bare Pt(111) slab, surface Pt atom (bonded to 9 Pt, and to 2 C of the adsorbate; 0.1 Å above the adsorbate-free surface's top heavy atom; one of 2 alike) beside intact adsorbed aniline, adsorbed at an areal density of 0.94/nm² by PBEsol ΔSCF on r2SCAN+rVV10 geometries (remark: its lab check passed, but had no case like this) -> core-level Pt 4f7/2 binding energy (from the Fermi level, calibrated to one measured line) 71.46 eV, core-level Pt 4f7/2 binding-energy shift (relative to the substrate's own line) 0.40 eV